α-Al2O3 [R-3c], Sb on Al's site, charge +2 by PBEsol → distance between Sb and its 3 nearest O neighbours 1.94 Å, stretching force constant between antimony and each of its 3 nearest oxygen atoms 17.2 eV/Å², d(Sb–O) for the 4th–6th nearest O atoms 2.01 Å, Sb–O stretching force constant for the 4th to 6th nearest O atoms 10.2 eV/Å²
O dangling bond with three Hf back bonds close to the interface of amorphous HfO2 on monolayer WS2, 1.5 Å into the amorphous HfO2 from interface 2 by r2SCAN+rVV10 (remark: one site in one model; one charge is only metastable; the defect moves or rebonds away from this site; the same calculation in HSE06 missed its lab check) → defect level (+1/0) above the valence band edge of monolayer WS2 -0.14 eV, defect level (+1/-1) above the valence band edge of monolayer WS2 -0.20 eV
gas-phase dissociative ionization e⁻ + PhOMe → OPh⁺ + CH3 + 2 e⁻, parent molecule: anisole by ωB97M-V//ωB97X-D3(BJ) → thermochemical threshold at 0 K 11.29 eV
cubic Mo [No. 229], step running along [0-11] that results from misorientation towards (100) on the (211) surface, unreconstructed, one layer high, from the vicinal (833) surface with terraces 9.9 Å wide, mean over the Mo atoms with 8 neighbours within 3.25 Å by PBEsol → outward displacement from the bulk position normal to the vicinal surface -0.16 Å, mean signed deviation of bond lengths from their bulk values -3.0 %, centre of the occupied d band (εd − EF) -2.23 eV
slab model of the orthorhombic Pca21 ZrO2 (111) surface (free-standing, 5 cation layers), polar axis c, 1×2 cell, with 1 × (OH⁻ added on the positive face and H⁺ added on the negative face) per 92 Å² cell by PBEsol on r2SCAN+rVV10 geometries (remark: not checked against measurements; includes the effect of the field from its faces' net charge) → surface excess energy per unit area relative to the parent crystal and gaseous H2O at 0 K, averaged over both sides 1.092 J/m², ΔE vs. bulk m-phase (P21/c) and free H2O at 0 K 364.3 meV per cation, H2O uptake energy of the bare film, normalised to the number of charge pairs placed on its faces (negative if favourable) -2.270 eV
the gas-phase ion-pair formation e⁻ + ReO2Cl2 → ReO2Cl⁺ + Cl⁻ + e⁻ by PBE0-D3(BJ)//ωB97X-D3(BJ) (remark: not checked against measurements) → thermochemical threshold at 0 K 9.53 eV
orthorhombic IrSi [No. 62], diffusion of interstitial hydrogen, no tunneling, in the fastest direction, along [010] by r2SCAN + harmonic transition-state theory (remark: not checked against measurements) → log₁₀ D (D in m²/s) at 100 °C -12.1, log₁₀ D (D in m²/s) at 400 °C -9.6, log₁₀ D (D in m²/s) at 800 °C -8.5, activation energy for diffusion from the Arrhenius slope at 400 °C 0.41 eV, log₁₀[D₀/(m² s⁻¹)] at 400 °C -6.5
OH-terminated α-cristobalite SiO2(101) bearing 4.9 single Si–OH groups per square nanometer, Cl atom (in Cl3HfMgO; bonded to Hf; accepting an H bond from O; one of 2 alike) of the adsorbed product of the step Mg-O-H* + HfCl4 → Mg-O-HfCl3* + HCl (earlier: MgCp2 binds at O-H and loses Cp as CpH, then H2O replaces the grafted group's Cp with OH, releasing CpH), coverage 0.61 per nm² by r2SCAN ΔSCF on r2SCAN+rVV10 geometries (remark: not checked against measurements; the product may have lower forms) → Cl 2p3/2 core-level shift with respect to Hf-bound Cl in gaseous HfCl4 -1.01 eV, initial-state contribution to the Cl 2p3/2 core-level shift relative to Cl bonded to Hf in gas-phase HfCl4 -0.45 eV, final-state contribution to the Cl 2p3/2 core-level shift relative to Cl bonded to Hf in gas-phase HfCl4 -0.56 eV